Computed values

## clean tungsten (110) surface, ordered monolayer of the carboxylic acid C12H24O2 (R-COOH → RCOO* + ½ H2, R = undecyl)
BEEF-vdW on rev-vdW-DF2 geometries results
remark: not checked against measurements; a small difference, which magnifies errors; at one density or more, a carboxylate has bent over, and binds through its carbon too
differential reaction energy per molecule from 3.54 to 4.04 molecules/nm² (negative = favorable): -3.7 eV

## bare Cu(111), ordered monolayer of the thiol C10H5F17S (R-SH → RS* + ½ H2, R = 1H,1H,2H,2H-perfluorodecyl)
optB88-vdW on rev-vdW-DF2 geometries results
remark: not checked against measurements; without the metal adatoms that real thiolates bind; a small difference, which magnifies errors
differential reaction energy per molecule from 2.60 to 3.04 molecules/nm² (negative = favorable): -4.6 eV
differential reaction energy per molecule from 3.04 to 3.64 molecules/nm² (negative = favorable): -1.9 eV

## clean ruthenium (0001) surface, ordered monolayer of the thiol C12H23F3S (R-SH → RS* + ½ H2, R = 12,12,12-trifluorododecyl)
r²SCAN+rVV10 on rev-vdW-DF2 geometries results
remark: not checked against measurements; a small difference, which magnifies errors
differential reaction energy per molecule from 3.17 to 3.97 molecules/nm² (negative = favorable): -2.9 eV
differential reaction energy per molecule from 3.97 to 4.54 molecules/nm² (negative = favorable): -3.3 eV

## bare Mo(110), inhibitor layer of methoxytrimethylsilane (bound by SiMe3(OMe) → SiC4H11O* + ½ H2), 1.54 nm² cell
optB88-vdW//r²SCAN+rVV10 results
remark: r2SCAN+rVV10 missed its lab check on layers' densities and losses
reaction energy per newly adsorbed molecule as the surface density rises from 0 to 0.7 molecules/nm²: -1.14 eV
reaction energy per newly adsorbed molecule as the surface density rises from 0.7 to 1.3 molecules/nm²: -0.94 eV
reaction energy per newly adsorbed molecule as the surface density rises from 1.3 to 2 molecules/nm²: -1.39 eV
reaction energy per newly adsorbed molecule as the surface density rises from 2 to 2.6 molecules/nm²: -1.10 eV

## clean platinum (111) surface, ordered monolayer of the thiol C8H18S (R-SH → RS* + ½ H2, R = octyl)
optB88-vdW on rev-vdW-DF2 geometries results
remark: not checked against measurements; a small difference, which magnifies errors
differential reaction energy per molecule from 3.75 to 4.28 molecules/nm² (negative = favorable): -1.7 eV
differential reaction energy per molecule from 4.28 to 5.00 molecules/nm² (negative = favorable): -1.5 eV

## bare Co(0001), ordered monolayer of the alcohol C4H10O (R-OH → RO* + ½ H2, R = butyl)
rev-vdW-DF2 results
remark: not checked against measurements; a small difference, which magnifies errors
differential reaction energy per molecule from 3.81 to 4.76 molecules/nm² (negative = favorable): -0.6 eV
differential reaction energy per molecule from 4.76 to 5.44 molecules/nm² (negative = favorable): -0.4 eV

## bare Ag(111), ordered monolayer of the carboxylic acid C9H18O2 (R-COOH → RCOO* + ½ H2, R = octyl)
r²SCAN+rVV10 on rev-vdW-DF2 geometries results
remark: not checked against measurements; a small difference, which magnifies errors
differential reaction energy per molecule from 3.97 to 4.63 molecules/nm² (negative = favorable): -1.1 eV
differential reaction energy per molecule from 4.63 to 5.56 molecules/nm² (negative = favorable): -1.5 eV

## bare m-HfO₂(-111) surface, ordered monolayer of the phosphonic acid C10H6F17O3P (R-PO(OH)2 → RPO3H* + H*, R = 1H,1H,2H,2H-perfluorodecyl, H* on a surface anion)
optB88-vdW on rev-vdW-DF2 geometries results
remark: not checked against measurements; a small difference, which magnifies errors; at one density or more, protons moved, so the layer isn't quite the equation's product
differential reaction energy per molecule from 2.29 to 3.44 molecules/nm² (negative = favorable): -3.3 eV